Calculated properties

compound & method & result \\
\hline
As for Si in plane 4 (site 1, with 4 Si as neighbours) at a contact of amorphous Ti0.50Si0.50 on Si, wide sample 5 & r2SCAN (VASP, relaxed) & segregation energy relative to the bulk -0.476 eV; change in n-type Schottky barrier height -0.459 eV; ΔV on dopant incorporation 0.683 Å^3 \\
a-Ti0.50Si0.50/Si interface model 20 with Se_Si in plane 1 (site 1, 4 Si in the first shell) & r2SCAN (VASP, relaxed) & segregation energy relative to the bulk -0.977 eV; change in n-type Schottky barrier height -0.354 eV; ΔV on dopant incorporation 1.81 Å^3 \\
As-on-Ge defect in atomic layer 1 (site 2, next to 2 Ge and 2 Si atoms) of the Si0.5Ge0.5/amorphous Ti0.50(Si,Ge)0.50 junction, sample 7 & PET-MAD (a learned potential, unrelaxed) & segregation energy relative to the bulk -0.141 eV \\
Sn for Si in plane 4 (site 2, with 4 Si as neighbours) at a contact of amorphous Ti0.33(Si,Ge)0.67 on Si0.5Ge0.5, sample 3 & PET-MAD (a learned potential, unrelaxed) & segregation energy relative to the bulk 0.0512 eV \\